When B6Sb (space group R-3m) is calculated with DFT (LDA), the orientationally averaged effective hole mass (harmonic average) is 0.543 m_0.

When K3B2Ta2NbO12 (space group Amm2) is calculated with DFT (r2SCAN) (remark: doubtful), the orientationally averaged effective hole mass (harmonic average) is 3.058 m_0.